First-principles data

Compound  Space group  System  Method  Remark  Result  measured
BaTi6O13 (barium titanium oxide)  No. 2  -  r²SCANh  without LO-TO splitting  highest Γ-point phonon frequency 867 cm-1  -
LiYbSb  Pnma  (210) surface  r²SCAN+rVV10  -  specific surface energy 0.89 J m-2  -
Na5GaGe2 (sodium gallium germanide)  No. 72  -  r2SCAN  -  average volume per atom 22.1 A^3/atom  -
ordered Cd0.5Zn0.5Te  No. 122  -  r²SCAN+rVV10  -  calculated Eg (direct) 1.45 eV  -
AgMgInSe3 (silver magnesium indium selenide)  No. 8  -  HSE06  -  BTE-calculated κ_latt in the direction of easiest heat flow at 300 K (DFT-HSE06) 2.24 W/m-K  -
ordered Sr0.75Ca0.25O  No. 65  -  r2SCAN  -  r2SCAN-BTE phonon thermal conductivity at 300 K, maximised over all directions 7.37 W/m-K  -
kesterite Ag2ZnGeS4  No. 82  bands: hse06, direction: fastest, kelvin: 300, field: 100, length: 50, height: 0.28  ensemble Monte Carlo (on r²SCAN's valleys corrected by HSE06, with an input set by hand)  with an input chosen by hand  average electron transit velocity for the first 50 nm traveled in a 100 kV/cm field 1.30 10⁷ cm/s; longitudinal electron mobility (∥ E, Monte Carlo) 590 cm² V⁻¹ s⁻¹  -
BeGeN2  No. 33  carriers: electrons  HSE06 with spin-orbit coupling where it matters, over all directions  -  electron effective mass m* 0.38 m_0  -
intermetallic Sr4GaSn3  No. 25  -  r²SCAN+rVV10  -  degree of current spin polarization (negative when minority-spin dominated) 0.00 %; √⟨v_F²⟩ 4.50 10⁵ m/s; lowest plasma frequency ωp along any direction 0.59 eV; resistivity scaling figure of merit ρ0 × λ 54.8 10⁻¹⁶ Ω m²; resistivity times electron mean free path along the axis where the product is smallest 27.7 10⁻¹⁶ Ω m²; resistivity times electron mean free path along the axis where the product is largest 386.7 10⁻¹⁶ Ω m²  -
K3MoF6 (potassium molybdenum fluoride)  No. 225  (110)-oriented surface  r²SCAN+U  perhaps lowered by a distortion  specific surface energy 0.28 J m-2  -
HgBeS2  I-42d  -  HSEsol  -  heat of formation -0.72 eV atom⁻¹  -
rutile TaO2  -  -  r2SCAN  -  heat of formation -2.81 eV atom⁻¹  -
Ca2ScO3  P-3m1  -  r²SCAN, from the optical spectrum  -  intraband plasma frequency 3.69 eV  -
Er2ZnGe3 (erbium zinc germanide)  No. 62  -  r2SCAN  -  Δω = ω(compressed) − ω0 of the highest Raman-active mode at 1% linear compression 9.72 cm-1  -
ordered Bi2Te1.5Se1.5  No. 160  -  strained cells' levels (r²SCAN, without spin-orbit coupling)  -  DP constant for holes 4.2 eV  -
delta-WN  No. 187  -  PBEsol  -  magnetization M 0.00 Bohr magnetons per atom  -
CaGa2O4 (calcium gallium oxide)  No. 33  -  r²SCANh  -  calculated Eg (direct) 4.69 eV; bandgap calculated with spin–orbit coupling (SOC) 4.69 eV; ρ_calc 4.46 g/cm^3; E_hull (compound itself excluded from the hull) -2 meV atom⁻¹  -
Hf8RuTe6 (hafnium ruthenium telluride)  No. 59  -  r2SCAN  -  average volume per atom 25.3 A^3/atom  -
DyB2C2 (112) surface  No. 127  -  PBEsol  -  workfunction 2.72 eV  -
ternary skutterudite Ge3Ir2S3  -  -  evGW0 from r²SCAN  -  evGW0 direct band gap 1.91 eV  -
CaVSi2O6  C2/c  -  r²SCAN+U+rVV10  -  heat of formation -3.07 eV atom⁻¹  -
GaSiO3 (10-10) surface  No. 162  -  r2SCAN  -  specific surface energy 1.36 J m-2  -
Li2TcF6 (lithium technetium fluoride)  No. 136  -  r2SCAN  -  average volume per atom 10.9 A^3/atom  -
intermetallic Li2PtGa  No. 216  -  r2SCAN  -  magnetization M 0.00 Bohr magnetons per atom  -
CdSiP2  No. 122  -  r2SCAN  -  ρ_calc 3.97 g/cm^3; E_hull (compound itself excluded from the hull) -114 meV atom⁻¹; crystal binding energy relative to isolated atoms 3.42 eV atom⁻¹  density 4 g/cm³ (chalcopyrite)
HgGa4As4S  No. 8  -  HSE06  -  calculated Eg (direct) 1.07 eV; bandgap calculated with spin–orbit coupling (SOC) 0.99 eV; ρ_calc 5.74 g/cm^3; E_hull (compound itself excluded from the hull) 5 meV atom⁻¹  -
GeAs2O5  No. 62  -  the Bethe-Salpeter equation (on r²SCAN's bands)  -  S1 exciton binding energy (BSE) 0.415 eV; singlet–triplet energy gap ΔEST 277.3 meV; splitting between the lowest singlet and the first non-dark singlet 171 meV  -
Ge2Sb2Se5 (0001) surface  No. 164  -  r²SCAN+rVV10  -  specific surface energy 0.16 J m-2  -
Sr2Pd6As5 (strontium palladium arsenide)  No. 139  -  r2SCAN  -  300 K resistivity of 8-nm-wide square nanowires from r2SCAN, corrected for spin-orbit interaction where applicable 62.3 μΩ cm; r2SCAN Drude scattering time τ of electrons at 300 K, including any SOC correction 5.1 fs; Ziman resistivity ρe-ph at T = 77 K (r²SCAN plus SOC correction, if any) 11.16 μΩ cm; ħω_p (r2SCAN, incl. any SOC correction) 4.31 eV; (1/ρ)(dρ/dT) of the phonon-limited resistivity at 300 K in r2SCAN with any SOC correction 0.343 % per K; resistivity along the most resistive direction divided by that along the least resistive (r²SCAN, any spin-orbit correction included) 1.12  -
K2ZnGeTe4 (110) surface  No. 121  -  r2SCAN  may be polar  specific surface energy 0.61 J m-2  -
intermetallic VPd6Al (112) surface  No. 123  -  PBEsol  -  workfunction 4.99 eV  -
intermetallic MnCo2Al4 (001) surface  No. 123  -  r2SCAN  -  workfunction 4.05 eV  -